{"compound": "pristine TiN(100)", "system": "reaction RuCpEt(CO)2 → RuC9H10O2* (in which its C bonds to the surface's N; RuCpEt(CO)2 = dicarbonyl(cyclopentadienyl)(ethyl)ruthenium), 1.16 nm² surface unit cell", "method": "r2SCAN+rVV10", "remark": "not checked against measurements", "reaction energy with the products still adsorbed, referenced to the separated reactants [eV]": -1.43}
{"compound": "amorphous MoO3 with 4.1 OH per nm² (a model of molybdenum's native oxide)", "system": "reaction Ru(tmm)(CO)3 → Ru(tmm)(CO)2* + CO (Ru(tmm)(CO)3 = tricarbonyl(trimethylenemethane)ruthenium) at a full inhibitor layer of aniline (bound by aniline + OH* → C6H6N* + H2O; 2.7 per nm²), less one molecule per cell,, 1.46 nm² cell", "method": "optB88-vdW//r2SCAN+rVV10", "remark": "not checked against measurements; a structure isn't fully relaxed; one patch of a glass that a learned potential made", "reaction energy with the products still adsorbed, referenced to the separated reactants [eV]": 0.08, "E(separated products) − E(separated reactants) [eV]": 0.39}
{"compound": "(0001)-oriented 4H-SiC whose topmost Si atoms each carry one chemisorbed H", "system": "reaction Si-H* + Hf(OtBu)4 → Si-Hf(OtBu)3* + tBuOH (Hf(OtBu)4 = tetrakis(tert-butoxo)hafnium), 1.56 nm² surface unit cell", "method": "optB88-vdW//r2SCAN+rVV10", "remark": "not checked against measurements; on the hexagonally stacked one of this polytype's two terraces", "E(separated products) − E(separated reactants) [eV]": 0.71}
{"compound": "Ru (0001), bare", "system": "reaction C3H8ClSi* → CH2* + C2H6ClSi* at a full inhibitor layer of chlorotrimethylsilane (bound by SiMe3Cl → SiC3H8Cl* + ½ H2; 2.5 per nm²), 1.57 nm² surface unit cell", "method": "optB88-vdW//r2SCAN+rVV10", "remark": "r2SCAN+rVV10 missed its lab check on layers' densities and losses; some of the layer's molecules broke further as it was packed; the products may lie far above their lowest places", "energy change of reaction, with the products still adsorbed [eV]": -0.21}